First-principles data

crystal & symmetry & expt. & functional & result \\
\hline
AlTi4N3 & P63/mmc, No. 194 & band gap 0 eV (a metal, no gap) & DFT-r2SCAN & theoretical VBM–CBM gap 0.00 eV \\
defect chalcopyrite HgAl2S4 & - & - & r²SCAN+rVV10 & magnetic moment 0.00 μB/atom \\
tetragonal dimanganese boride(103) & - & - & DFT-r2SCAN & E_vac − E_F 4.51 eV \\
Zn2V2O7 & P21/c & - & DFT-HSE06 & theoretical smallest direct band-gap energy E_g,dir 4.47 eV \\